Simulation summary

formula & space group & method & magnetization M [Bohr magnetons per atom] \\
\hline
zincblende magnesium sulfide & - & PBE & 0.0 \\
orthorhombic Sr4Pt5Sn3 & Amm2, #38 & r2SCAN & 0.0 \\
triclinic P4S14 & P-1, #2 & r²SCAN+D4 & 0.0 \\
ZrPd3 & P63/mmc & r2SCAN & 0.0 \\